First-principles data

When ordered Si0.5Sn0.5 (P3m1, #156) is calculated with GW (G0W0@PBE) (remark: doubtful: the step to a band edge, which was taken from another method's bands, may not hold here), the calculated band gap is 0.69 eV.
When ScPb2SbO6 (P4/mmm, #123) (external pressure of 4 GPa) is calculated with optB88-vdW, the calculated band gap is 2.29 eV.